Computed values

DFT (r2SCAN) predicts that Ag2GaAl4 in R-3m has a V/N of 16.5 Å3/atom.
DFT (PBEsol) gives Pb3Sc4O9 in R-3m a V/N of 13.7 Å3/atom.
MACE-MPA-0 (machine-learned potential) predicts that TiCo6Si6 in P6/mmm has a V/N of 11.9 Å3/atom.
HSE06+D3 gives InClBr2 in P1 a V/N of 31.2 Å3/atom.
MACE-MPA-0 (machine-learned potential) gives UPdGa in P-62m a V/N of 19.5 Å3/atom.
SevenNet-l3i5 (machine-learned potential) predicts that NaCdSbS3 in C2/c has a V/N of 24.3 Å3/atom.
DFT (PBEsol) predicts that Hf3Co2Zn3 in P-62m has a V/N of 15.7 Å3/atom.
DFT (r2SCAN) gives LuCuIn in P-62m a V/N of 19.9 Å3/atom.